Computed values

Calculations on Ga2AlPAs2 (#44) with PBEsol (remark: without LO-TO splitting) yield a maximum zone-center phonon frequency (no LO-TO splitting) of 423 cm^-1.

With LDA, we obtain for MgNaP (#186) a ρ_calc of 1.846 g/cm³, an average nearest-neighbor distance of 2.608 angstrom, a unit cell dimension a of 4.239 angstrom, a unit-cell parameter c of 9.047 angstrom and an average of the 3 shortest interatomic distances from the Mg site of 2.477 angstrom.

With PBE, we obtain for Ca2MoFeSi2 (P-4m2) (at 1.5 GPa) a density of states within about 0.2 eV of the Fermi energy of 0.616 states/eV per atom, a spin polarization near the Fermi level of 33.19 % and a max. atomic spin moment ms of 2.301 Bohr magnetons.

With LDA, we obtain for TiBi2MgO6 (#146) (-0.8% equibiaxial strain in (0001)) an atomic volume of 11.9 Å³/atom.

Calculations on SnSi2Ge3 (#156) with GFN1-xTB (tight binding) yield a Voigt–Reuss–Hill shear modulus of 30.85 GPa, a modulus of elasticity (Hill average) of 80.51 GPa, an elastic constant C11 of 111.8 GPa, an elastic constant C12 of 47.09 GPa, an elastic constant C13 of 43.41 GPa and an elastic constant C33 of 128.9 GPa.

Calculations on MoSnS4 (#8) with PBE+D3(BJ) yield a formation energy per atom of -0.45 eV atom⁻¹.

With r²SCAN, we obtain for GaCu4AsO8 (#119) a formation energy per atom of -1.08 eV atom⁻¹.

With r²SCAN, we obtain for LaTaP2Br2 (R-3m) a density of states within about 0.2 eV of the Fermi energy of 0.189 states/eV per atom.